First-principles data

Calculations on Co2FeAl [P4/mmm] with r2SCAN yield a Vzz at the Al nucleus of -0.44 ×10²¹ V/m², an electric field gradient asymmetry η at the aluminum nucleus of 0.00, an Al NQCC (absolute value) of 1.56 MHz and a highest Al NQR frequency of 0.469 MHz. Calculations on CoPtSbO6 [P-31c] with r²SCAN+U yield a Vzz at the Co nucleus of 8.67 ×10²¹ V/m², an electric field gradient asymmetry η at the cobalt nucleus of 0.00, a Co NQCC (absolute value) of 88.1 MHz, a highest Co NQR frequency of 18.9 MHz, a Vzz at the Sb nucleus of 7.61 ×10²¹ V/m² and an electric field gradient asymmetry η at the antimony nucleus of 0.00.